DFT results

HfTiGeSi3(100) (C2), t_film = 6.4 Å by PBEsol → mean distance to the nearest neighbour 2.577 Å, distance between the film's outermost nuclei 4.387 Å, shortest distance between two atoms 2.505 Å
GaAlNP (P3m1), (11-20) surface, 3.5 Å film by r2SCAN → mean distance to the nearest neighbour 1.923 Å, distance between the film's outermost nuclei 2.720 Å, shortest distance between two atoms 1.777 Å
InAlSbAs(11-20) (P3m1), t_film = 10.9 Å by PBE → mean distance to the nearest neighbour 2.568 Å, distance between the film's outermost nuclei 9.289 Å, shortest distance between two atoms 2.427 Å
LiAlSi (P4/nmm), (001) surface, 13.2 Å film by PBEsol → mean distance to the nearest neighbour 2.620 Å, distance between the film's outermost nuclei 11.07 Å, shortest distance between two atoms 2.543 Å
GeC3(100) (Imm2), t_film = 5.7 Å by PBEsol → mean distance to the nearest neighbour 1.571 Å, distance between the film's outermost nuclei 4.663 Å, shortest distance between two atoms 1.356 Å
In2PAs, (11-20) film, about 10 Å thick ({110} on the underlying cubic axes), with Ga for the outermost In by PBEsol → mean distance to the nearest neighbour 2.599 Å, height between the outermost atoms 7.617 Å, distance from a replaced site to the nearest atom of the rest of the film 2.477 Å
SnGeSSe (Pmc2_1), isolated sheet, layer count 1 by rev-vdW-DF2 → mean distance to the nearest neighbour 2.556 Å, height between the outermost atoms 2.781 Å, lattice constant a 3.939 Å, lattice constant b 4.474 Å
MoPt2-type VPt2(010), t_film = 3.8 Å by PBEsol → mean distance to the nearest neighbour 2.540 Å, distance between the film's outermost nuclei 2.403 Å, shortest distance between two atoms 2.540 Å
indium mononitride (InN), (110)-cut slab, roughly 8 Å in thickness, outermost In sites occupied by Al by PBEsol → mean distance to the nearest neighbour 2.109 Å, height between the outermost atoms 6.312 Å, distance from a replaced site to the nearest atom of the rest of the film 1.966 Å
ZrWSi(010) (Ima2), t_film = 9.4 Å by PBEsol → mean distance to the nearest neighbour 2.561 Å, distance between the film's outermost nuclei 8.038 Å, shortest distance between two atoms 2.371 Å
lanthanum lutetium oxide (LaLuO3), (11-20)-cut slab, ≈8-Å-thick layer with the outermost La substituted by Y, indices in the ordered crystal's lattice basis by PBE → mean distance to the nearest neighbour 2.156 Å, height between the outermost atoms 5.863 Å, distance from a replaced site to the nearest atom of the rest of the film 2.124 Å
Ag3In(100) (C2/m), t_film = 5.0 Å by PBE → mean distance to the nearest neighbour 2.928 Å, distance between the film's outermost nuclei 3.069 Å, shortest distance between two atoms 2.892 Å
CoAg(11-20) (P-6m2), t_film = 5.3 Å by PBEsol → mean distance to the nearest neighbour 2.401 Å, distance between the film's outermost nuclei 4.256 Å, shortest distance between two atoms 2.189 Å
Fe2S3 (R-3c), (0001) surface, 6.9 Å film by PBEsol (remark: doubtful) → mean distance to the nearest neighbour 2.132 Å, distance between the film's outermost nuclei 6.046 Å, shortest distance between two atoms 2.056 Å
pyrite-type palladium diselenide(111), t_film = 10.9 Å by PBE → mean distance to the nearest neighbour 2.532 Å, distance between the film's outermost nuclei 9.192 Å, shortest distance between two atoms 2.487 Å
vanadium(IV) sulfide (VS2) (P6_3/mmc), isolated sheet, layer count 1 by PBE+D3(BJ) → mean distance to the nearest neighbour 2.349 Å, height between the outermost atoms 2.988 Å, lattice constant a 3.141 Å